formula & symmetry & theory & remark & magnetic moment per atom [μB per atom] \\
\hline
TaNbN & No. 157 & DFT-PBEsol & - & 0.0 \\
Li₈Al₄As & No. 160 & DFT-PBE & - & 0.0 \\
Lu₈Te & No. 189 & DFT-r2SCAN & - & 0.0 \\
Nb₃Zn₄Al₃ & No. 65 & DFT-r2SCAN & - & 0.0 \\
Li2SiN2 & P212121 & DFT-r2SCAN & - & 0.0 \\
NbVC₂ & No. 166 & DFT-r2SCAN & - & 0.0 \\
Tl₂CuNbSe₄ & No. 70 & r2SCAN+rVV10 & - & 0.0 \\
CrVO₅ & No. 9 & r2SCAN+U & - & 0.1 \\
Li2CdHfS4 & Pmn21 & DFT-HSE06 & - & 0.0 \\
Li4MnNH3 & Pmmn & r2SCAN+rVV10 & - & 0.0 \\
Ni₂BeZn & No. 225 & DFT-r2SCAN & - & 0.1 \\
ScGeSi & No. 63 & r2SCAN+rVV10 & - & 0.0 \\
Ba₂Zn₂Pt₂F₃ & No. 129 & DFT-r2SCAN & - & 0.0 \\
CuAuIn₂Se₄ & No. 111 & r2SCAN+rVV10 & - & 0.0 \\
Cs₂HgCl₄ (cesium tetrachloromercurate) & No. 139 & DFT-r2SCAN & - & 0.0 \\
CsNO₃ (cesium nitrate) & No. 194 & DFT-r2SCAN & - & 0.0 \\
Ba₃Rh₂CuAs₃ & No. 189 & DFT-r2SCAN & - & 0.0 \\
K₃NaFe₂O₈ & No. 164 & r2SCAN+U & - & 0.0 \\
KCuF₄ & No. 140 & HSE06+D3 & - & 0.0 \\
Sr₂VH₆ & No. 164 & DFT-PBE & - & 0.0 \\
SmPd₂In & No. 225 & DFT-PBE & 4f moments left out & 0.0 \\
NiCN2 & Pnnm & r2SCAN+rVV10 & - & 0.0 \\
BaSrAlVO₆ & No. 216 & DFT-r2SCAN & - & 0.0 \\
W₂CoOsB₂ & No. 26 & DFT-r2SCAN & - & 0.0 \\